Fe3Sn4(20-1) surface in C2/m, monoclinic
functional: RPBE
vacuum work function: 4.1 eV

V2Mo13 in P-1, (010) surface
functional: r2SCAN meta-GGA
vacuum work function: 3.7 eV

Sc5NbN6(131) surface in C2/m, monoclinic
functional: r2SCAN meta-GGA
vacuum work function: 2.3 eV

Ta2NiGe(001) surface in P21/m, monoclinic, without spin polarization
functional: r2SCAN meta-GGA
vacuum work function: 3.9 eV